tetragonal ZnIn₂SnP₄ (I4̄2m) | HSE06 hybrid DFT | calculated min. direct gap 1.49 eV | mass per unit volume 4.61 g/cc | decomposition energy ΔEd (compound minus competing phases) 7 meV atom⁻¹
RbAsO2 (Pbcm) | HSE06 hybrid DFT | calculated min. direct gap 5.17 eV